Within r2SCAN+rVV10, rhombohedral AgScS2 (space group R-3m) is found to have a static k value of 25.
Within r2SCAN+rVV10, spinel Y2CdSe4 (space group Fd-3m) is found to have a static k value of 14.
Within r2SCAN+rVV10, galena (PbS) (space group Fm-3m) is found to have a static k value of 194. In experiments on PbS (Fm-3m), the static permittivity is 169 (rock salt).
Within r2SCAN, orthorhombic ordered LiSb0.5As0.5 (space group P212121) is found to have a static k value of 19.
Within r2SCAN, tetragonal NaAlO2 (space group I-42d) is found to have a static k value of 7.
Within r2SCAN, trigonal Ca3P2 (space group P-3m1) is found to have a static k value of 15.
Within r2SCAN, monoclinic RbBiSbF7 (space group P21) is found to have a static k value of 12.
rhombohedral NaLi2GaF6 (space group R3) was studied in r2SCAN, where its static k value equals 8.